Computed values

Formula; Symmetry; Theory; Lowest q = 0 optical phonon frequency ν_opt (minus sign if imaginary) [cm⁻¹]
NbCaB₄; P6/mmm; PBEsol; 209.9
SrCaGa2; Amm2; PBEsol; 100.9
CuCo₅Ti₄; P4/mmm; PBEsol; 68.81
GaAg₃Sr; I4mm; PBEsol; 11.67
BiIrO₄; P2₁/c; MACE-MPA-0 (machine-learned potential); 41.86
Ga₄Cu₄Sr; I4/m; PBEsol; 29.99
Mo₆W₅V; Immm; PET-OMAD-S (machine-learned potential); 121.9
PtMoTi₃; Cmcm; PET-MAD-S 1.6 (machine-learned potential); 94.62
ZrLu₂O₅; Cmcm; PBEsol; 81.37
Al₂Mo₄WTa; R3̄m; EAM (force field); 91.15
AgFrF₅; C2/m; PET-MAD-S 1.6 (machine-learned potential); -25.80
AuHf₄C₂P; P6̄m2; PBEsol; 60.05